First-principles data

According to DFT-r2SCAN, H on an interstitial site at the (113) twin boundary in C54-structured TiSi2 (most stable site, one solute atom per 0.72 nm², with a the shortest axis and c the longest) has a distance between the hydrogen solute and its closest silicon neighbor of 1.79 angstrom, a distance between the hydrogen solute and its closest titanium neighbor of 1.84 angstrom, a Bader charge of solute H of -0.62 e and a Voronoi volume of the H solute of 10.7 Å3.
At the DFT-r2SCAN level, interfacial H in the Cu(111)/Si3N4(0001) coincidence interface (beta polymorph of Si3N4) (solute at its lowest-energy site, one per 0.50 nm², with Si3N4 strained -0.3% and -0.3% to fit a 9:1 surface-cell match at 0° rotation) (remark: an idealized interface, with no sites tried inside the Si3N4) shows a distance between the hydrogen solute and its closest silicon neighbor of 1.54 angstrom, a distance between the hydrogen solute and its closest copper neighbor of 1.70 angstrom, a Bader charge of solute H of -0.68 e and a Voronoi volume of the H solute of 9.6 Å3.
According to DFT-r2SCAN, interstitial H at the coincidence interface of tetragonal MoSi2(110) with β-Si3N4(0001) (solute at its lowest-energy site, one per 0.53 nm², with Si3N4 strained 3.1% and 2.8% to fit a 3:1 surface-cell match at 29.9° rotation) (remark: an idealized interface, with no sites tried inside the Si3N4) has a distance between the hydrogen solute and its closest silicon neighbor of 1.71 angstrom, a distance between the hydrogen solute and its closest molybdenum neighbor of 1.72 angstrom, a distance between the hydrogen solute and its closest nitrogen neighbor of 2.33 angstrom, a Bader charge of solute H of -0.50 e and a Voronoi volume of the H solute of 10.2 Å3.